[r²SCAN] CaLa3Rh4O12 in Pm: theoretical energy gap = 0.00 eV
[r²SCAN+rVV10] YAg2Te3 in C2/m: V/N = 29.5 Å^3/atom